With LDA, we obtain for a 2D sheet of Sn₂PtSe₆ [P3̄1m, #162] (4 layers) a conduction band minimum below the vacuum level of 5.00 eV.
Calculations on the (010) face of InGa₂P₂Sb [Cm, #8] (8.2 Å film) with PBEsol yield a conduction band minimum below the vacuum level of 4.06 eV.
Calculations on the (101) surface of Tl2MnCl2Br4 [I4/mmm] (11.4 Å film) with r2SCAN+rVV10 yield a conduction band minimum below the vacuum level of 6.02 eV.
With r2SCAN, we obtain for the (110) face of CuBO₂ [I4̄2d, #122] (15.2 Å film) a conduction band minimum below the vacuum level of 3.45 eV.
Calculations on a 2D sheet of ordered GaSe₀.₅S₀.₅ [R3m, #160] (2 layers) with rSCAN (remark: doubtful) yield a conduction band minimum below the vacuum level of 3.62 eV.
With PBEsol, we obtain for the (100) face of ordered Zr₀.₅Ti₀.₅O₂ [P4̄2₁m, #113] (7.1 Å film) a conduction band minimum below the vacuum level of 4.82 eV.
With HSE06, we obtain for the (010) face of SrBiO₂Cl [P2₁/m, #11] (8.4 Å film) a conduction band minimum below the vacuum level of 1.83 eV.
Calculations on the (100) face of In₃PAs₂ [Imm2, #44] (6.4 Å film) with r2SCAN yield a conduction band minimum below the vacuum level of 4.43 eV.
With TASK, we obtain for the (11-20) surface of Zn3S2Te [P3m1] (7.9 Å film) a conduction band minimum below the vacuum level of 2.51 eV.
Calculations on the (110) face of CuAsO₄ [I4₁md, #109] (4.5 Å film) with v2-sregTM yield a conduction band minimum below the vacuum level of 7.27 eV.
Calculations on the (110) face of Fr₂NaAlCl₆ [Fm3̄m, #225] (7.3 Å film) with HSE06 yield a conduction band minimum below the vacuum level of 2.27 eV.
With TASK, we obtain for the (110) face of LaTl₅Te₄ [C2/m, #12] (8.9 Å film) a conduction band minimum below the vacuum level of 2.33 eV.
With WC, we obtain for the (100) surface of Rb2PBr5 [I4mm] (11.6 Å film) a conduction band minimum below the vacuum level of 3.27 eV.
With SCAN+rVV10, we obtain for the (110) face of YTaIr₂Sb₂ [Pmn2₁, #31] (12.0 Å film) a conduction band minimum below the vacuum level of 3.82 eV.
With LDA, we obtain for a 2D sheet of ZrSe₂Br₂ [P1̄, #2] (1 layer) a conduction band minimum below the vacuum level of 4.71 eV.
With PBEsol, we obtain for the (112̄0) face of MgSc₂MnO₆ [R3̄, #148] (10.5 Å film) a conduction band minimum below the vacuum level of 4.28 eV.